First-principles data

When SrTi₂Ir₂ (I4/mmm, no. 139) is calculated with r2SCAN, the electrons per atom (filled shells, Ti 3d) is 2.8, the band centre from the Fermi level (filled shells, Ti 3d) is -2.35 eV, the electrons per atom (filled shells, Ir 5d) is 8.2 and the band centre from the Fermi level (filled shells, Ir 5d) is -3.19 eV.

When Sc₆AsTe₃Se₂ (C2/m, no. 12) is calculated with r2SCAN, the mean Bader charge (Sc) is 1.56 e, the mean Bader charge (As) is -2.07 e, the mean Bader charge (Te) is -1.36 e and the mean Bader charge (Se) is -1.61 e.

When BiCu₃O₂(SeO₃)₂Br (Pmmn, no. 59) is calculated with r2SCAN+U+rVV10, the field gradient Vzz (Br) is -10.4 ×10²¹ V/m², the field gradient's asymmetry (Br) is 0.14, the quadrupole coupling size (Br) is 77.3 MHz and the highest NQR line (Br) is 38.8 MHz.

We ran r2SCAN on Ti₂Sn (I4/mmm, no. 139) and found that its energy of formation is -0.34 eV per atom.

When cubic CsGeBr₃ is calculated with r2SCAN+rVV10, the mean Bader basin volume (Cs) is 38.9 Å³, the mean Bader basin volume (Ge) is 16.8 Å³ and the mean Bader basin volume (Br) is 36.7 Å³.

When YMg₂MnH₈ (P3̄m1, no. 164) is calculated with r2SCAN, the mean Bader charge (Y) is 1.99 e, the mean Bader charge (Mg) is 1.66 e, the mean Bader charge (Mn) is 0.09 e and the mean Bader charge (H) is -0.68 e.

When Ba₃Fe₂ZrO₈ (P3̄m1, no. 164) is calculated with r2SCAN+U, the Neel temperature is 31 K, the mean field temperature is 43 K, the Curie Weiss temperature is -70 K, the magnon bandwidth is 4.8 meV and the fastest magnon speed is 2.8 km/s.

We ran r2SCAN on Ag₅Zn₂ (C2/c, no. 15) and found that its states at the Fermi level per eV per atom of its element (Ag 4d) is 0.034 and its states at the Fermi level per eV per atom of its element (Zn 3d) is 0.004.

When Mg₁₄CoMnO₁₆ (P4/mmm, no. 123) is calculated with HSE06, the sizes of the largest moments within atomic spheres (Mn) is 4.15 μB and the sizes of the largest moments within atomic spheres (Co) is 2.61 μB.

We ran r2SCAN on W₂IrB₂ (Immm, no. 71) and found that its energy of formation is -0.32 eV per atom.

When La2ScMg (Imm2) is calculated with r2SCAN, the largest spin moment within a sphere is 0.17 μB.

When Ca₃Rh₂As₄ (C2/m, no. 12) is calculated with r2SCAN, the resistivity times mean free path along worst axis is 212 ×10⁻¹⁶ Ω m².

When MgNi₂Zn (I4/mmm, no. 139) is calculated with r2SCAN, the quadrupole coupling size (Ni) is 4.69 MHz, the highest NQR line (Ni) is 2.35 MHz, the field gradient Vzz (Zn) is -1.28 ×10²¹ V/m², the field gradient's asymmetry (Zn) is 0.00, the quadrupole coupling size (Zn) is 3.77 MHz and the highest NQR line (Zn) is 1.13 MHz.

When Th₂S₅ (Pbcn, no. 60) is calculated with r2SCAN, the electrons per atom (filled shells, Th 6d) is 2.2, the electrons per atom (filled shells, Th 5f) is 0.6, the band centre from the valence band top (filled shells, Th 5f) is -1.82 eV, the electrons per atom (filled shells, S 3p) is 4.4 and the band centre from the valence band top (filled shells, S 3p) is -2.60 eV.

When Rb₃La₂PuTe₆ (C2/m, no. 12) is calculated with r2SCAN+rVV10 shifted to the HSE06 gap, the refractive index at long wavelengths is 2.30, the electronic permittivity is 5.28, the refractive index at 589 nm is 2.47, the birefringence at long wavelengths is 0.151, the birefringence at 589 nm is 0.230 and the onset of direct absorption at 1 per μm is 2.42 eV.

When YbZr2H7 (I4mm) is calculated with r2SCAN, the absorption of a small sphere in water (400 to 700 nm) is 22 μm²/μm³ and the absorption of a small sphere in water (700 to 1350 nm) is 8.3 μm²/μm³.